Calculated properties

Crystal & Space group & Case & Theory & Result \\
\hline
NiCs2Te2S & P1 & - & r2SCAN+rVV10 & bulk modulus 21 GPa \\
PbBaTe2 & R-3m & V_Te^{0} & r2SCAN+rVV10 & total magnetic moment change ΔM upon vacancy formation 0.00 Bohr magnetons \\
FeN2O6 & P21/c & - & r2SCAN+U+rVV10 & cell volume per atom 10.9 A^3/atom \\
Mg6Ca2BaN6 & P-31m & - & r²SCAN & cell volume per atom 14.1 A^3/atom \\
Ir3Pt2Bi2Sb4 & P-3m1 & - & r2SCAN+D4 & calculated density 13.07 g cm⁻³; energy above the convex hull of competing phases 54 meV atom⁻¹; Fermi-level density of states 0.39 per eV per atom \\
Pt2Ni4W2V & Immm & - & r²SCAN & cell volume per atom 12.9 A^3/atom \\
W3Al2O12 & Pbcn & - & HSE & calculated minimum vertical gap between the valence and conduction bands 6.18 eV; calculated band gap in the presence of spin-orbit coupling 6.09 eV \\
AlSbO4 & Pna21 & - & r2SCAN+rVV10 & calculated density 5.90 g cm⁻³; energy above the convex hull of competing phases 25 meV atom⁻¹; cohesive energy per atom 5.35 eV/atom \\
BiInTe & Pnma & - & r2SCAN+rVV10 & shear modulus 15 GPa; Young's modulus 37 GPa \\
(111) SrCs2I4 surface & Pbam & - & r²SCAN & surface energy σ 0.15 J/m² \\
(110) Ta4SrNa3O12 surface & Im-3 & - & r²SCAN & surface energy σ 1.52 J/m² \\
CuMn2O4 & Imma & - & r2SCAN+U & E_f -1.65 eV/atom \\